Computed values

1. monoclinic hafnium dioxide, Sc$_{\mathrm{Hf}}$–Si$_{\mathrm{Hf}}$ complex, charge 0, spin 1/2, about C1 symmetry, nucleus: Hf with 7 O at 2.02 to 2.33 Å, 3.54 Å from the atom with the most spin: r²SCAN on HSE06 geometries (remark: a lower, rearranged state exists; the isotropic part lacks core polarization) A$_{iso}$(¹⁷⁷Hf) -10.9 MHz, dipolar ¹⁷⁷Hf hyperfine coupling constant T (A∥ = a$_{iso}$ + 2T) 0.65 MHz